Calculated properties

1. CdIn2O4 in Fd-3m, no. 227, on the lattice of ZnIn2O4: DFT-PBE average nearest-neighbor distance ⟨dNN⟩ 2.148 Å, average distance from the Cd site to its 4 nearest neighbors 2.144 Å